Simulation summary

According to B2GP-PLYP-D3(BJ)//ωB97X-D3(BJ), the WF4⁻ + F dissociation channel of electron attachment to an isolated WF5 molecule (remark: not checked against measurements) has a minimum energy thermochemically required for the reaction at 0 K of 2.65 eV.
At the r2SCAN-D4//ωB97X-D3(BJ) level, the gas-phase dissociative ionization e⁻ + EtCHO → CH2CHO⁺ (rearranged) + CH3 + 2 e⁻ (parent molecule: propanal) shows a minimum energy thermochemically required for the reaction at 0 K of 12.43 eV.
According to CCSD(T)//ωB97X-D3(BJ), the gas-phase dissociative ionization e⁻ + GaMe2(iPr) → GaMe2⁺ + iPr + 2 e⁻ (remark: not checked against measurements) has a minimum energy thermochemically required for the reaction at 0 K of 8.87 eV.
According to PBE0-D3(BJ)//ωB97X-D3(BJ), the Nb(OH)⁻ + O dissociation channel of electron attachment to an isolated NbO(OH) molecule (remark: not checked against measurements) has a minimum energy thermochemically required for the reaction at 0 K of 6.70 eV.
According to ωB97M-V//ωB97X-D3(BJ), the gas-phase dissociative electron attachment e⁻ + TiCp2Cl → TiCpCl⁻ + Cp (remark: not checked against measurements; a ground state's spin is unsure) has a minimum energy thermochemically required for the reaction at 0 K of 3.09 eV.
According to r2SCAN-D4//ωB97X-D3(BJ), the reaction TiCl3(O2CH)(g) + e⁻ → TiCl2(O2CH)⁺(g) + Cl(g) + 2e⁻ (remark: not checked against measurements) has a minimum energy thermochemically required for the reaction at 0 K of 11.57 eV.
According to CCSD(T)//ωB97X-D3(BJ), the gas-phase ion-pair formation e⁻ + GeH3(vinyl) → GeH2(vinyl)⁺ + H⁻ + e⁻ (remark: not checked against measurements) has a minimum energy thermochemically required for the reaction at 0 K of 9.99 eV.
According to PBE0-D3(BJ)//ωB97X-D3(BJ), the gas-phase dissociative ionization e⁻ + GeCl3(dmp) → GeCl2(dmp) + Cl⁺ + 2 e⁻ (dmp: 3-dimethylaminopropyl) (remark: not checked against measurements) has a minimum energy thermochemically required for the reaction at 0 K of 16.65 eV.